Computed values

crystal & space group & functional & result \\
\hline
Mg3Co3(AsO4)4 & P-1 & r²SCAN+U & heat of formation -1.89 eV per atom \\
(10$\bar{2}$) PrIO$_{5}$ surface & C2/c, no. 15 & r2SCAN & surface energy σ 0.72 J m⁻² \\